Calculated properties

Crystal; Space group; Case; experiment; Method; Result
normal spinel magnesium aluminum oxide; -; uniaxial ε_[110] = +2%, ε⊥ = 0; unstrained MgAl2O4 (spinel, Fd-3m): refractive index = 1.715 (typical value, natural gem); HSE06+BSE; refractive index at 589 nm with excitons 1.784
YRu2Cu2C; P4/mmm; -; -; DFT (PBEsol); volume 14.2 Å³/atom
Pt4Se3S; I-42m; -; -; DFT (PBEsol); formation energy -0.30 eV/atom
orthorhombic nickel germanide; -; (010) biaxial strain, ε = +1.6%; -; vdW-DF2; density of states within about 0.2 eV of the Fermi level 0.339 states/eV per atom
SrZrSO6; P312; -; -; DD-r²SCANH; calculated band gap 5.42 eV
CdZnTe2; Pmm2; (001) biaxial strain, ε = +2%; -; evGW@r²SCAN; calculated smallest direct gap 1.807 eV
GaAl2N3; P63mc; (0001) biaxial strain, ε = -1%; -; DFT (r2SCAN); volume 10.6 Å³/atom
WGe2; I4/mmm; -; -; vdW-DF3-opt1; density of states within about 0.4 eV of the Fermi level 0.274 states/eV per atom
Cs2Rb2HFBr2; P2/m; -; -; hybrid DFT (HSE06); calculated band gap 4.42 eV
SrTaP2O8; C2/m; -; -; DFT (r2SCAN); density of states within about 0.4 eV of the Fermi level 0.315 states/eV per atom
MgPbS2; P63mc; -; -; DFT (LDA); "elastic constant C13 34.66 GPa; elastic constant C33 109.2 GPa; elastic constant C44 8.87 GPa; Poisson's ratio (Hill average) 0.383; longitudinal speed of sound in a polycrystal 3.722 km/s; transverse speed of sound in a polycrystal 1.623 km/s"
Cu2SiS3; Cmc21; (001) biaxial strain, ε∥ = -3%, ε⊥ = 0; -; DFT (PBEsol); lowest optical phonon at the zone centre (negative if imaginary) 66.43 cm⁻¹